formula, space group, functional, unscreened plasma energy of free electrons [eV], least unscreened plasma energy over polarisations [eV], lowest plasmon [eV], plasmonic quality −ε1/ε2 at 633 nm, sunlight absorbed by an opaque piece [%], daylight through a 10 nm film [%]
La4ZnGa3, I4/mmm, r²SCAN, 2.91, 2.84, 12.34, 0.07, 39, 18